Computed values

## bare Ru(0001), Mo atom (bonded to 4 N, and to Ru of the surface) of intact adsorbed Mo(NtBu)2(NMe2)2, coverage 0.63 per nm²
r²SCAN+rVV10 results
remark: partly dissociated, with a bond stretched by over 18%
d_min(Mo–N): 1.91 Å
length of the longest molybdenum–nitrogen bond: 2.43 Å
distance from adsorbate Mo to the bonded surface Ru atom: 2.32 Å
perpendicular height above the outermost heavy atom of the adsorbate-free substrate: 2.1 Å

## hydroxylated α-cristobalite SiO2(101) (single silanols, 4.9 OH/nm²), band of the bend of OH bonded to Si (mixed with the torsion of OH bonded to Si; the lower in wavenumber of 2 such; one mode per cell) at the reacting site after the step O-HfI3* + NH3 → O-HfI2(NH2)* + HI (earlier: HfI4 binds at O-H and loses I as HI), 1.6 nm² surface cell
DFT (PBEsol) results
remark: not checked against measurements; another conformer than in r2SCAN+rVV10; the product may have lower forms
integrated IR absorption intensity per cell, polarised along the surface normal: 80 km/mol

## monoclinic gallia, substitutional rhenium on the gallium site (ReGa), charge +2, spin 1, on the Ga site with 6 O at a mean 2.00 Å, about C1 symmetry, nucleus: Ga with 6 O at 1.90 to 2.18 Å, 3.14 Å from the atom with the most spin
DD-PBE0 on HSE06 geometries results
e²qQ/h for ⁶⁹Ga: 12.5 MHz
spin density integrated over the atom's Voronoi cell: 0.011 electrons

## a-ZrO2/a-SiO2 interface with a nearby oxygen vacancy, a-ZrO2 side, 3.0 Å from interface 2, site with 4 Zr nearest neighbors
DFT (r2SCAN) results
remark: one site in one model; one charge is only metastable; the glass itself may hold the carrier; a lower structure may be missing; the same calculation in HSE06 missed its lab check
thermodynamic charge-state transition energy (+2/+1) measured from the valence band top of amorphous ZrO2: 4.29 eV

## interstitial-type H defect near the interface of an orthorhombic Hf0.5Zr0.5O2(100) layer on non-crystalline Al2O3, 1.4 Å from interface 1 in a-Al2O3, bonded to 1 O for q = +1 and to 1 Hf + 1 Zr for q = -1
hybrid DFT (HSE06) results
remark: one site in one model; the H stays a proton, with its electrons on the stack's own atoms; its depth differs with its charge; this method missed its lab check
defect effective U parameter centered on charge state 0: -1.90 eV

## scandium at the Σ5 (001) twist grain boundary in body-centered cubic molybdenum, solute concentration at the boundary of 1 atom/0.99 nm²
DFT (r2SCAN) results
remark: not checked against measurements
FS segregation energy with the solute in its most stable site on either fracture surface, substitutional site in bulk Mo as zero (negative = bound): -1.65 eV

## chlorine-on-oxygen substitutional defect in amorphous indium-gallium-zinc oxide (In:Ga:Zn molar ratio of 3:1:1), fourfold O site in the pristine host, with Ga at 1.87 Å and In at 2.18, 2.25 and 2.30 Å
hybrid DFT (HSE06) results
remark: a learned potential made the glass; not checked against measurements; one site in one model
Fermi level, counted upwards from the conduction band minimum, at which the ion takes two electrons and parts into a neutral O vacancy and a distant ion (charge +1): 0.43 eV

## hexagonal lanthanum(III) oxide, substitutional strontium on the lanthanum site (SrLa), total magnetization (μB): 1 for q = 0, 0 for q = -1
hybrid DFT (HSE06) results
remark: the same atoms are lower as another defect; the host also self-traps holes; such energies were too low in their lab check
optical ionization energy (vertical) for hole detrapping from charge 0: 1.55 eV

## unmodified niobium (110), ordered monolayer of the phosphonic acid C12H27O3P (R-PO(OH)2 → RPO3H* + ½ H2, R = dodecyl), molecular coverage 3.72 nm⁻², 2 per periodic cell
rev-vdW-DF2 results
remark: not checked against measurements
per-molecule reaction energy ΔEr (from the uncoated surface and gaseous reactant, ΔEr < 0 favorable): -4.05 eV
ΔE_rxn per unit area (vs uncoated surface + gas, negative if exothermic): -15.1 eV/nm²
surface work function prior to functionalisation: 4.70 eV

## Nb4N3 (I4/mmm), diffusion of interstitial oxygen, in its stable configuration O displaces N and occupies its site, in the direction of fastest diffusion, which lies in the (001) plane
PBEsol + harmonic transition-state theory on rescaled r²SCAN geometries and vibrations results
remark: not checked against measurements; the lowest interstitial has a host atom off its site, which may take a high barrier to reach; in the undisturbed crystal it would dissolve less, bind to vacancies more strongly and perhaps move faster; one saddle of the network is mostly a move of host atoms, with an assumed prefactor; a lower path may have been missed; reaching this path from the most stable site may cost more
log₁₀ D (D in m²/s) at 100 °C: -53.5
log₁₀ D (D in m²/s) at 400 °C: -32.5
log₁₀ D (D in m²/s) at 800 °C: -22.8
Arrhenius activation energy Ea of diffusion at 400 °C: 3.48 eV
common logarithm of the diffusion frequency factor D₀ in m²/s at 400 °C: -6.5

## aqueous conversion of [Te(C2H3O2)(OH)3(H2O)] (distorted square pyramidal, singlet, ligand bound by 1 carboxyl O) to [Te(C2H3O2)(OH)3] (seesaw, singlet, ligand bound by 1 carboxyl O), balanced by liquid water; ligand, in any protonation state: acetate
LC-ωPBE-D3(BJ)/SMD//B3LYP-D4 with no outer waters results
remark: not checked against measurements
Gibbs energy change under standard-state conditions at 25 °C: -8.9 kJ/mol

## gallium(III) arsenide, substitutional tellurium on the arsenic site next to an arsenic-on-gallium antisite (TeAs–AsGa), charge 0, spin 1/2, about C3v symmetry, nucleus: Ga with 4 As at 2.44 to 2.45 Å, 7.13 Å from the atom with the most spin, mean of 3 alike
r²SCAN on HSE06 geometries results
remark: rough, as it's sensitive to the k-mesh; the isotropic part lacks core polarization; in a test radical the isotropic part was over 25% off the all-electron value
⁶⁹Ga isotropic hyperfine coupling: 32.0 MHz
⁶⁹Ga anisotropic hyperfine parameter b (A∥ = a + 2b): 1.57 MHz

## bixbyite yttrium(III) oxide, oxygen vacancy defect next to substitutional zirconium on the yttrium site (VO–ZrY), defect charge -1, Y site with CN = 6, host d(Y–O) = 2.25–2.33 Å
DFT (r2SCAN) results
remark: such values missed their lab check, which had only other elements; the ground state's spin is unsure
defect-induced change in the 3d binding energy of one yttrium atom 2.8 Å from the center of the defect (initial-state model, relative to the perfect crystal): -0.14 eV
defect-induced change in the 3d binding energy of one yttrium atom 2.9 Å from the center of the defect (initial-state model, relative to the perfect crystal): -0.10 eV
defect-induced change in the 3d binding energy of one yttrium atom 3.2 Å from the center of the defect (initial-state model, relative to the perfect crystal): -0.17 eV
defect-induced change in the 3d binding energy of one yttrium atom 3.5 Å from the center of the defect (initial-state model, relative to the perfect crystal): -0.14 eV
initial-state Y 3d core-level binding-energy shift relative to the perfect crystal (single atom 3.9 Å from the defect center, lower value of the 2 inequivalent sites at that distance): -0.29 eV
Y 3d BE shift vs. defect-free bulk in the initial-state approximation (single atom 3.9 Å from the defect centre, higher-valued of 2 environments at this distance): -0.12 eV

## zincblende cadmium(II) sulfide, substitutional gold on the cadmium site (AuCd)
DFT (r2SCAN) results
remark: the spin is unsure
number of unpaired electrons in the +2 charge state: 1

## amorphous indium gallium oxide with an atomic In:Ga ratio of 2:1, In atom (bonded to 6 O; 3.61 Å from the defect) at an O vacancy (charge +2; the missing O was bonded to 4 In; nearest metals In at 1.8 Å, In at 2.3 Å, In at 2.5 Å, In at 2.8 Å and Ga at 3.5 Å)
LAK on r²SCAN geometries results
remark: such values missed their lab check, which had only other elements; a learned potential made the glass; includes a lasting rearrangement of the glass
¹¹⁵In C_Q: -128 MHz

## CH3CH2CH3 adsorbed on Al/Cu-terminated θ-CuAl2(101)
rev-vdW-DF2 results
d(C–C) in the adsorbate: 1.53 Å